Task: estimate the HSE06 on r2SCAN geometries result for an H atom (neighbours Ga at 1.72 Å (which has 4 O), In at 2.01 Å (4 O); nearest O at 2.48 and 2.56 Å) at an O vacancy with one H 4.4 Å away (charge +1; as H on metal; the missing O was bonded to 1 In and 2 Ga; the metals nearest to the vacant site are Ga at 2.1 Å, Ga at 2.5 Å, In at 2.7 Å, In at 3.1 Å and Ga at 3.2 Å) in non-crystalline In-Ga oxide of metal composition In:Ga = 2:1 (remark: such values missed their lab check, which had only other elements; a learned potential made the glass).
Answer: quadrupole coupling C_Q of ²H 0.061 MHz and field-gradient asymmetry η 0.18

Q: What does HSE06 on r2SCAN geometries give for an O atom (bonded to 1 In, 1 Ga and 1 Zn; 3.52 Å from the defect) at interstitial H (charge +1; as a hydroxyl; nearest metals Ga at 2.4 Å, Ga at 2.5 Å, In at 2.6 Å, Ga at 2.7 Å and In at 3.0 Å) in amorphous In-Ga-Zn oxide (In:Ga:Zn = 1:2:1) (remark: such values missed their lab check; a learned potential made the glass)?
A: The quadrupole coupling C_Q of ¹⁷O is 5.69 MHz.